Simulation summary

[DFT (r2SCAN)] lanthanum dicarbide [Pa-3]: ρ = 5.04 g cm⁻³, formation energy with respect to competing phases = 240 meV/atom, cohesive energy = 6.47 eV atom⁻¹, density of states at the Fermi level = 0.44 per eV per atom [expt.: LaC2 (C11 type, tetragonal, I4/mmm): density 5.3 g/cm³]
[hybrid DFT (HSE06)] InS₃ [C2]: calculated E_g^dir = 1.97 eV, ρ = 2.98 g cm⁻³, formation energy with respect to competing phases = 92 meV/atom
[DFT (r2SCAN)] SrGa₂SnO₆ [R-3]: CBM effective mass = 0.37 m₀
[DFT (r2SCAN)] Rb₃AuSn₄ [Pmmn]: ρ = 4.85 g cm⁻³, cohesive energy = 2.73 eV atom⁻¹
[DFT (PBEsol)] SrRhGe [P4/nmm]: electron-phonon resistivity at 300 K = 32.5 μΩ-cm
[DFT (PBEsol)] zirconium disilicide [Cmcm]: ρ = 5.00 g cm⁻³, density of states at the Fermi level = 0.21 per eV per atom [expt.: density 4880 kg/m³ (orthorhombic)]
[r²SCAN+rVV10] Li₁₁Ta₃O₉F₄ [Cm]: calculated Kane energy E_P of the lowest direct interband transition = 0.03 eV
[phonons alone in PBEsol, at 300 K] fluorite-type lanthanum dihydride [Fm-3m]: electronic mean free path ℓ at T = 300 K = 10.8 nm
[DFT (r2SCAN)] NaWNF4 [Cc]: cell volume per atom = 15.1 Å^3/atom
[DFT (r2SCAN)] Eu2H3Cl [P-3m1]: ρ = 6.02 g cm⁻³, formation energy with respect to competing phases = 10 meV/atom, cohesive energy = 3.33 eV atom⁻¹
[r²SCAN, averaged at 300 K] Tl₂Ba₂O₅ [Pnma]: average hole effective mass = 0.64 m₀
[DFT (r2SCAN)] SrGaAl [P-6m2]: cell volume per atom = 26.8 Å^3/atom
[DFT (r2SCAN)] YRuSi₃ [I4mm]: cell volume per atom = 16.9 Å^3/atom
[DFT (r2SCAN)] Y2SnSbTe2 [P-4m2]: e-ph-limited resistivity at 300 K, minimised over current direction = 30.19 μΩ-cm, maximum-to-minimum directional resistivity ratio = 5.92, r2SCAN electron-phonon resistivity at 77 K in the Ziman approximation = 8.39 μΩ-cm, phonon-limited temperature coefficient of resistivity α (r2SCAN, 300 K) = 0.35 % per K, Drude relaxation time at 300 K (r2SCAN) = 6.8 fs, intraband plasma energy at the r2SCAN level = 4.16 eV
[DFT (r2SCAN)] Li₃Pd₂H₅ [Immm]: formation energy = -0.39 eV atom⁻¹
[DFT (r2SCAN)] ScIr5P [P4/mmm]: cell volume per atom = 14.8 Å^3/atom
[DFT (r2SCAN)] PbBO₂F [P2₁]: high-frequency dielectric constant ε_∞ = 3.26, lowest Γ-point optical vibrational wavenumber = 37 cm⁻¹, ω_max(Γ) with LO–TO splitting = 1563 cm⁻¹, average polar-mode frequency ⟨ω⟩ = 68 cm⁻¹
[DFT (r2SCAN)] NdRh₂BeB [F222] (remark: 4f moments left out): net spin moment = 0.00 μ_B/atom
[hybrid DFT (HSE06)] h-BN [P63/mmc]: calculated VBM–CBM gap = 4.95 eV [expt.: band gap 6.4 eV (hexagonal, approximate)]
[DFT (r2SCAN)] Sc₂Ti₃CN₄ [R-3m]: ρ = 4.88 g cm⁻³, formation energy with respect to competing phases = 1 meV/atom, cohesive energy = 6.75 eV atom⁻¹, density of states at the Fermi level = 0.25 per eV per atom
[r²SCAN+rVV10] Rb2AsCl5 [I4mm]: formation energy = -1.62 eV atom⁻¹
[r²SCAN, of the electrons alone] LiSrAs [Pnma]: linear birefringence = 0.053, refraction index = 2.760
[self-consistent phonons (a learned potential corrected by PBEsol, on DFT's structure as the potential relaxed it when warm)] potassium hexafluorocobaltate(III) [Fm-3m]: temperature above which SCPH gives no imaginary phonon modes (PBEsol-corrected potential) = 740 K, static frequency of the softest cell-doubling phonon at 300 K (SCPH, PBEsol-corrected potential) = -40 cm⁻¹, static frequency ω of the lowest-lying q = 0 optical phonon at T = 300 K by SCPH on a PBEsol-corrected potential = -39 cm⁻¹, SCPH static-limit frequency of the lowest superlattice phonon at 300 K with a potential corrected to the PBEsol level = -40 cm⁻¹, SCPH volume V at T = 300 K using an interatomic potential corrected to PBEsol = 16.02 Å^3/atom, SCPH anharmonicity score at 300 K for the structure relaxed by a PBEsol-corrected machine-learned interatomic potential = 0.37
[DFT (PBEsol)] HfHg [P4/nmm]: electron-phonon-coupling-weighted log-average phonon energy = 9.2 meV, intrinsic London penetration depth = 54 nm, clean-limit coherence length = 91 nm, superconducting gap variation over the Fermi surface = 45 %, electron–phonon coupling constant times mean square phonon energy = 102 meV²
[r²SCAN+D4] niobium pentabromide [C2/m]: ρ = 4.23 g cm⁻³, formation energy with respect to competing phases = -105 meV/atom [expt.: NbBr5 (orthorhombic): density 4.44 g/cm³ (X-ray density from lattice parameters, X-ray powder diffraction)]
[DFT (r2SCAN)] LiVIrIn [F-43m]: ρ = 10.24 g cm⁻³, formation energy with respect to competing phases = 124 meV/atom, cohesive energy = 4.31 eV atom⁻¹
[DFT (r2SCAN)] LiPt₂In [I4/mmm]: calculated VBM–CBM gap = 0.00 eV
[DD-r²SCANH with spin-orbit coupling] Na₂HgSiS₄ [I-4]: DD-r2SCANH minimum direct gap minus fundamental gap = 0.26 eV
[DFT (r2SCAN)] Li₄Sc₂Si₂O₉ [P1]: cell volume per atom = 12.1 Å^3/atom
[DFT (r2SCAN)] Ga₂GeS₅ [C2]: cell volume per atom = 22.6 Å^3/atom
[r²SCAN+rVV10] Rb₃Hg₃Cl₅ [P2/m]: net spin moment = 0.00 μ_B/atom
[HSE06+D3] potassium hexabromopalladate(IV) [Fm-3m]: formation energy = -1.07 eV atom⁻¹